{"compound": "a-InGaZnO4 (cooling rate 3 K/ps)", "system": "Zn atom (bonded to 4 O; 1.87 Å from the defect) at an O vacancy (charge +2; the missing O was bonded to 2 Ga and 1 Zn; nearest metals Ga at 1.9 Å, Zn at 1.9 Å, Ga at 2.0 Å, Zn at 3.2 Å and Zn at 3.3 Å)", "method": "r2SCAN", "remark": "such values missed their lab check; a learned potential made the glass", "QCC C_Q for Zn-67 [MHz]": 19.5, "asymmetry ηQ of the quadrupole coupling tensor": 0.81}